Simulation summary

## S2Sn (R-3m), (10-10) biaxial strain, ε∥ = +1.5%, ε⊥ = 0
rev-vdW-DF2 results
remark: doubtful
harmonic mean of the directional hole effective masses: 1.116 m₀

## InAl5As5Sb (Cm), +1.6% uniaxial strain along [010]
GGA-PBEsol results
strain energy Es: 1.771 meV per atom
axial stress under uniaxial loading (tensile positive): 1.436 GPa

## SSc6SeTe (Cm)
HSE06 results
calculated VBM–CBM gap: 0.0 eV

## Cs3I2ORb (Immm)
AM05 results
remark: doubtful
harmonic mean of the directional hole effective masses: 1.011 m₀

## CoPd2 (Immm), +2.25% biaxial strain in the (001) plane, other dimensions held
PBEsol+DMFT results
largest long-lived d-shell local moment in the paramagnetic state: 1.902 Bohr magnetons
largest equal-time local magnetic moment of any d shell: 2.000 Bohr magnetons

## GeTe2 (P21/c), in the unit cell of SiTe2
r2SCAN+D3(BJ) results
remark: doubtful: the gap is so narrow that the bands may be crossed or inverted
calculated minimum direct band gap: 0.710 eV

## ScZr4TiGe4 (P4/m)
SevenNet-l3i5 (machine-learned potential) results
elastic stiffness constant C44: 51.54 GPa
νH: 0.333
aggregate compressional wave velocity VP: 5.352 km s⁻¹
shear sound speed (polycrystalline): 2.680 km s⁻¹
Debye temperature from elastic constants: 333.6 K

## Cr3Si-type GeV3, under uniaxial strain of -1.5% in the [110] direction
r²SCAN results
calculated VBM–CBM gap: 0.0 eV
experiment: unstrained GeV3 (A15, Pm-3n): band gap = 0 eV (a metal, no gap)

## Ir4Ni5 (I4/mmm)
r²SCAN results
mass per unit volume: 15.42 g cm⁻³
average distance from each atom to its closest neighbor: 2.512 Å
cell length a: 9.302 Å
cell parameter along the c axis: 2.643 Å
average distance from the Ni site to its 10 nearest neighbors: 2.560 Å

## Nb3VCr2Co2 (Cmmm)
r2SCAN-L results
electronic density of states near the Fermi level (within about 0.4 eV): 0.963 states/eV per atom

## CaMoO8Tl2W (R3m)
r²SCAN results
enthalpy of formation: -2.2 eV per atom

## SrEuAu4Sn4 (P4mm)
r²SCAN results
V/N: 25 A^3/atom

## CsMnO2 (Fd-3m)
MACE-MPA-0 (machine-learned potential) results
bulk modulus B0: 62 GPa

## BaO6RuTi (P-31m)
GGA-PBEsol results
electronic density of states near the Fermi level (within about 0.4 eV): 0.773 states/eV per atom
E − E(P312 ordering): 51.44 meV per atom

## InS2Sb (R3m), under biaxial strain of +0.75% in the (0001) plane
rVV10 results
harmonic mean of the directional hole effective masses: 0.273 m₀
strain energy Es: 0.615 meV per atom
⟨σ∥⟩ (tension positive): 0.498 GPa

## ordered Mg0.25Zn0.75Se (P-4m2)
PET-OMat-S (machine-learned potential) results
enthalpy of formation: -0.8 eV per atom